Q: What does r2SCAN meta-GGA give for Pd2HfF8 (C2/m)?
A: The average Pd Bader charge is 1.37 e, the average Hf Bader charge is 2.92 e and the average F Bader charge is -0.71 e.

Q: What does HSE06 hybrid DFT give for KPuCl5 (C2/c)?
A: The calculated electronic band gap is 2.52 eV.